DFT results

| Formula | Symmetry | System | Theory | Remark | Result | observed |
|---|---|---|---|---|---|---|
| NaZr2TiF11 | C2/m | oxygen substitutional on fluorine (site 1 of 5), substituted fraction x = 1/22 | HISS | doubtful | computed largest eigenvalue gap in the neighborhood of the Fermi level 2.793 eV | - |
| ordered Ga0.5Al0.5As0.25Sb0.75 | P1 | neutral antisite gallium on the aluminum sublattice (next to 1 As and 3 Sb), 32-atom supercell | HSEsol | - | computed largest eigenvalue gap in the neighborhood of the Fermi level 0.968 eV; computed HOMO-LUMO energy gap ΔEHL 0.968 eV | - |
| CdZn2S3 | P31m | Se substituting for S (next to 2 Cd and 2 Zn), 1 in 18 | hybrid DFT (HSE06) | - | computed largest eigenvalue gap in the neighborhood of the Fermi level 2.764 eV; computed HOMO-LUMO energy gap ΔEHL 2.764 eV | - |
| Sr2TaN3 | C2/c | - | DD-RSH-CAM | - | computed largest eigenvalue gap in the neighborhood of the Fermi level 4.054 eV; computed HOMO-LUMO energy gap ΔEHL 4.054 eV | - |
| cadmium germanium phosphide chalcopyrite | - | lead substitutional on germanium, substituted fraction x = 1/8 | DD-RSH-CAM | - | computed largest eigenvalue gap in the neighborhood of the Fermi level 1.282 eV; computed HOMO-LUMO energy gap ΔEHL 1.282 eV | undoped CdGeP2 (I-42d): band gap = 1.8 eV (0 K) |
| Sr2FeO3F | I4mm | - | DD-RSH-CAM | - | computed largest eigenvalue gap in the neighborhood of the Fermi level 5.651 eV; computed HOMO-LUMO energy gap ΔEHL 5.651 eV; largest on-site spin moment 4.288 μ_B | - |
| CaAl2SiO6 | Cc | nickel substitutional on aluminum (6-fold site), substituted fraction x = 1/8 | hybrid DFT (HSE06) | - | computed largest eigenvalue gap in the neighborhood of the Fermi level 2.421 eV; computed HOMO-LUMO energy gap ΔEHL 2.340 eV; total spin moment per cell 3 μ_B; largest on-site spin moment 2.144 μ_B | - |
| Tl2ZrBr6 | C2/m | cadmium substitutional on thallium, substituted fraction x = 1/8 | hybrid DFT (HSE06) | - | computed largest eigenvalue gap in the neighborhood of the Fermi level 2.100 eV; computed HOMO-LUMO energy gap ΔEHL 1.029 eV; total spin moment per cell 1 μ_B; largest on-site spin moment 0.467 μ_B | - |